Al on the Si site adjacent to a C vacancy in 4H-silicon carbide (P6_3mc) (4H polytype, charge -2, spin 1/2, on the hexagonal site of Si and the quasi-cubic site of C, about Cs symmetry, nucleus: C with 4 Si at 1.85 to 1.90 Å, 1.9 Å from the atom with the most spin, mean of 2 alike) was studied in DD-PBE0 on HSE06 geometries, where its isotropic HFCC for ¹³C equals 5.73 MHz, its ¹³C anisotropic hyperfine parameter b (A∥ = a + 2b) equals 1.66 MHz and its net spin within the atom's Voronoi cell equals 0.016 electrons.

Within PBEsol on HSE06 geometries, an O substitutional in cubic diamond (carbon) (charge +1, spin 1/2, about C3v symmetry, nucleus: C with 4 C at 1.48 to 1.54 Å, 1.48 Å from the atom with the most spin, mean of 3 alike) is found to have an isotropic HFCC for ¹³C of -19.9 MHz, a ¹³C anisotropic hyperfine parameter b (A∥ = a + 2b) of 1.31 MHz and a net spin within the atom's Voronoi cell of 0.006 electrons.